{"compound": "Li₆SnWS₈", "space_group": "P4̄2m", "method": "PBE", "minimum optical phonon frequency ω_min at the Γ point (imaginary modes negative) [cm⁻¹]": 17.69}
{"compound": "HfNbO₄", "space_group": "Cmmm", "method": "SevenNet-0 (machine-learned potential)", "minimum optical phonon frequency ω_min at the Γ point (imaginary modes negative) [cm⁻¹]": 60.96}
{"compound": "Sc₂GaN₃", "space_group": "P3̄m1", "method": "PBE", "minimum optical phonon frequency ω_min at the Γ point (imaginary modes negative) [cm⁻¹]": 108.9, "average electronic part of the relative permittivity": 9.707, "n_∞ (orientational average)": 3.116}
{"compound": "CuNiSn", "space_group": "I4/mmm", "method": "PET-OMat-S (machine-learned potential)", "minimum optical phonon frequency ω_min at the Γ point (imaginary modes negative) [cm⁻¹]": 94.29}
{"compound": "Zr₂S₃Se", "space_group": "P3m1", "method": "GFN1-xTB (tight binding)", "remark": "doubtful: it relaxed to a cell whose proportions differ from the given one's by over 8%", "minimum optical phonon frequency ω_min at the Γ point (imaginary modes negative) [cm⁻¹]": 26.60}
{"compound": "CoBi", "space_group": "P63/mmc", "method": "PET-OMat-S (machine-learned potential)", "minimum optical phonon frequency ω_min at the Γ point (imaginary modes negative) [cm⁻¹]": 99.63}
{"compound": "ZnSiN₂ (zinc silicon nitride)", "space_group": "P3m1", "system": "+1.6% uniaxial strain along [1-100], other dimensions held", "method": "PBEsol", "minimum optical phonon frequency ω_min at the Γ point (imaginary modes negative) [cm⁻¹]": 161.8}
{"compound": "zinc-blende indium(III) arsenide", "space_group": "F4̄3m", "system": "+2.25% biaxial strain in the (110) plane, other dimensions held", "method": "PBEsol+D3(BJ)-ATM", "minimum optical phonon frequency ω_min at the Γ point (imaginary modes negative) [cm⁻¹]": 202.7}
{"compound": "Pt2Si3", "space_group": "P63/mmc", "system": "-0.75% biaxial strain in the (0001) plane", "method": "PBE", "minimum optical phonon frequency ω_min at the Γ point (imaginary modes negative) [cm⁻¹]": -26.09}
{"compound": "HgZnSe₂", "space_group": "P3m1", "method": "Stillinger-Weber (force field)", "minimum optical phonon frequency ω_min at the Γ point (imaginary modes negative) [cm⁻¹]": 14.83}
{"compound": "BaFe₂HfO₆", "space_group": "R3", "method": "PBE", "minimum optical phonon frequency ω_min at the Γ point (imaginary modes negative) [cm⁻¹]": 111.3}
{"compound": "BaCa₂PAs", "space_group": "P4mm", "method": "PBE", "minimum optical phonon frequency ω_min at the Γ point (imaginary modes negative) [cm⁻¹]": 33.89, "average electronic part of the relative permittivity": 6.454, "n_∞ (orientational average)": 2.541}
{"compound": "Ba2ZrPbO6", "space_group": "P4/mmm", "method": "MACE-MPA-0 (machine-learned potential)", "minimum optical phonon frequency ω_min at the Γ point (imaginary modes negative) [cm⁻¹]": -60.51}
{"compound": "Sc₅AlN₆", "space_group": "P31m", "method": "PET-OMat-S (machine-learned potential)", "minimum optical phonon frequency ω_min at the Γ point (imaginary modes negative) [cm⁻¹]": 208.4}
{"compound": "YScN2", "space_group": "P4/mmm", "system": "+1.6% uniaxial strain along [110]", "method": "rSCAN", "minimum optical phonon frequency ω_min at the Γ point (imaginary modes negative) [cm⁻¹]": -155.9}
{"compound": "hexagonal nickel(II) telluride", "system": "-1.5% biaxial strain in the (0001) plane", "method": "SevenNet-l3i5 (machine-learned potential)", "minimum optical phonon frequency ω_min at the Γ point (imaginary modes negative) [cm⁻¹]": 41.05}
{"compound": "Sn₃Si₅", "space_group": "R3m", "method": "GFN1-xTB (tight binding)", "minimum optical phonon frequency ω_min at the Γ point (imaginary modes negative) [cm⁻¹]": 30.99}
{"compound": "Zn3STe2", "space_group": "P3m1", "method": "Stillinger-Weber (force field)", "minimum optical phonon frequency ω_min at the Γ point (imaginary modes negative) [cm⁻¹]": 55.40}
{"compound": "AlBN₂", "space_group": "P3m1", "method": "PBEsol", "minimum optical phonon frequency ω_min at the Γ point (imaginary modes negative) [cm⁻¹]": 301.5, "average electronic part of the relative permittivity": 4.941, "n_∞ (orientational average)": 2.223, "optical birefringence (extraordinary minus ordinary)": 0.007}
{"compound": "K₂PdC₂", "space_group": "P3̄m1", "system": "+2.4% uniaxial strain along [0001], other dimensions held", "method": "vdW-DF-cx", "minimum optical phonon frequency ω_min at the Γ point (imaginary modes negative) [cm⁻¹]": 54.04}
{"compound": "cubic potassium bismuthide", "method": "r²SCAN", "minimum optical phonon frequency ω_min at the Γ point (imaginary modes negative) [cm⁻¹]": 55.92}
{"compound": "TiSiC2", "space_group": "R3m", "method": "SevenNet-0 (machine-learned potential)", "minimum optical phonon frequency ω_min at the Γ point (imaginary modes negative) [cm⁻¹]": 163.9}
{"compound": "Nb₂Mo₂Ge₃Si₅", "space_group": "Amm2", "method": "MACE-MPA-0 (machine-learned potential)", "minimum optical phonon frequency ω_min at the Γ point (imaginary modes negative) [cm⁻¹]": 99.81}
{"compound": "TiWAs₂", "space_group": "Imm2", "system": "+1% biaxial strain in the (010) plane", "method": "optB88-vdW", "minimum optical phonon frequency ω_min at the Γ point (imaginary modes negative) [cm⁻¹]": 130.0}